{"compound": "kawazulite (Bi2Te2Se)", "system": "[11-20]–[1-100] shear strain: +3.6%", "method": "PET-MAD-S 1.6+D3(BJ) (machine-learned potential)", "energy relative to the unstrained cell [meV/atom]": 2.898, "shear stress [GPa]": 0.797}
{"compound": "GaAlB3N5", "space_group": "R3m", "system": "+1.5% biaxial strain in the (0001) plane", "method": "PBEsol", "energy relative to the unstrained cell [meV/atom]": 6.609, "mean in-plane stress, positive in tension [GPa]": 8.769}
{"compound": "Sc2SiGeO7", "space_group": "Cm", "system": "(001) plane strained biaxially by -1.5%", "method": "rigid-ion Morse (force field)", "energy relative to the unstrained cell [meV/atom]": 3.668, "mean in-plane stress, positive in tension [GPa]": -3.285}
{"compound": "RuNi3Si8", "space_group": "Pm-3m", "system": "(001) plane strained biaxially by +1.6%", "method": "MACE-MPA-0 (machine-learned potential)", "energy relative to the unstrained cell [meV/atom]": 2.899, "mean in-plane stress, positive in tension [GPa]": 2.162}
{"compound": "SnGe2N4", "space_group": "Imma", "system": "+1.5% biaxial strain in the (010) plane, other dimensions held", "method": "PET-OMat-S (machine-learned potential)", "energy relative to the unstrained cell [meV/atom]": 7.413, "mean in-plane stress, positive in tension [GPa]": 6.739}
{"compound": "Na2Pd3O4", "space_group": "Immm", "system": "-2% strain applied along the [001] axis", "method": "optPBE-vdW", "energy relative to the unstrained cell [meV/atom]": 1.925, "uniaxial stress, positive in tension [GPa]": -2.277}
{"compound": "MgCdPt2In2", "space_group": "P-4m2", "system": "(001) plane strained biaxially by +2%, remaining dimensions unchanged", "method": "PET-OMAD-S (machine-learned potential)", "energy relative to the unstrained cell [meV/atom]": 9.746, "mean in-plane stress, positive in tension [GPa]": 3.557}
{"compound": "tetragonal silver indium sulfide", "system": "[100]–[001] shear strain: +4.5%", "method": "CHGNet 0.3.0 (machine-learned potential)", "energy relative to the unstrained cell [meV/atom]": 0.969, "shear stress [GPa]": 0.283}
{"compound": "Co2FeAl", "space_group": "Fm-3m", "system": "-1.2% uniaxial strain along [001]", "method": "SevenNet-l3i5 (machine-learned potential)", "energy relative to the unstrained cell [meV/atom]": 0.191, "uniaxial stress, positive in tension [GPa]": -0.459}
{"compound": "AuCd-type MoIr", "system": "-3% strain applied along the [001] axis", "method": "r2SCAN+SOC", "remark": "doubtful", "energy relative to the unstrained cell [meV/atom]": 21.81}
{"compound": "InGa2Al3Sb6", "space_group": "P3m1", "system": "(11-20) plane strained biaxially by +1%", "method": "LDA", "energy relative to the unstrained cell [meV/atom]": 2.023, "mean in-plane stress, positive in tension [GPa]": 1.067}
{"compound": "ScInN2", "space_group": "I41/amd", "system": "+1.5% biaxial strain in the (001) plane", "method": "PET-MAD-S 1.6+D3(BJ) (machine-learned potential)", "energy relative to the unstrained cell [meV/atom]": 5.445, "mean in-plane stress, positive in tension [GPa]": 4.746}
{"compound": "Zn2Si2PAs3", "space_group": "C2", "system": "+3% biaxial strain in the (001) plane, other dimensions held", "method": "PBEsol", "energy relative to the unstrained cell [meV/atom]": 20.48, "mean in-plane stress, positive in tension [GPa]": 4.970}
{"compound": "cubic potassium tantalate", "system": "(110) plane strained biaxially by -0.75%", "method": "r2SCAN", "energy relative to the unstrained cell [meV/atom]": 2.108, "mean in-plane stress, positive in tension [GPa]": -3.269}
{"compound": "Mg2AgAlSe4", "space_group": "I-42m", "system": "(001) plane strained biaxially by +2.4%, remaining dimensions unchanged", "method": "BEEF-vdW", "energy relative to the unstrained cell [meV/atom]": 8.934, "mean in-plane stress, positive in tension [GPa]": 2.163}
{"compound": "Pt", "space_group": "Fm-3m", "system": "+1% uniaxial strain along [001]", "method": "GFN1-xTB (tight binding)", "energy relative to the unstrained cell [meV/atom]": 0.167, "uniaxial stress, positive in tension [GPa]": 0.291}
{"compound": "InCl2Br", "space_group": "C2/m", "system": "[010]–[001] shear strain: +4.5%", "method": "r2SCAN+D3(BJ)", "energy relative to the unstrained cell [meV/atom]": 1.400, "shear stress [GPa]": 0.353}
{"compound": "In2Te", "space_group": "C2/m", "system": "-4.5% biaxial strain in the (001) plane, other dimensions held", "method": "r2SCAN", "remark": "doubtful", "energy relative to the unstrained cell [meV/atom]": 41.93, "mean in-plane stress, positive in tension [GPa]": -4.782}
{"compound": "SiSn", "space_group": "P-6m2", "system": "-2% biaxial strain in the (0001) plane", "method": "GFN1-xTB (tight binding)", "energy relative to the unstrained cell [meV/atom]": 8.055, "mean in-plane stress, positive in tension [GPa]": -2.372}
{"compound": "InPS4", "space_group": "I-4", "system": "+0.5% uniaxial strain along [001]", "method": "LDA", "energy relative to the unstrained cell [meV/atom]": 0.025, "uniaxial stress, positive in tension [GPa]": 0.080}
{"compound": "Ga4Al3PAs6", "space_group": "R3m", "system": "+3% strain applied along the [0001] axis", "method": "GFN1-xTB (tight binding)", "energy relative to the unstrained cell [meV/atom]": 6.098, "uniaxial stress, positive in tension [GPa]": 2.825}
{"compound": "Hg4Zn3Se2Te5", "space_group": "R3m", "system": "+1.6% biaxial strain in the (11-20) plane", "method": "PET-OMAD-S (machine-learned potential)", "energy relative to the unstrained cell [meV/atom]": 3.668, "mean in-plane stress, positive in tension [GPa]": 1.206}
{"compound": "MgO2", "space_group": "Pa-3", "system": "-1% biaxial strain in the (001) plane", "method": "PBEsol", "energy relative to the unstrained cell [meV/atom]": 1.999, "mean in-plane stress, positive in tension [GPa]": -3.031}
{"compound": "SO3", "space_group": "P21/c", "system": "+3% shear strain between [001] and [010]", "method": "SevenNet-l3i5+D3(BJ) (machine-learned potential)", "energy relative to the unstrained cell [meV/atom]": 0.229, "shear stress [GPa]": 0.181}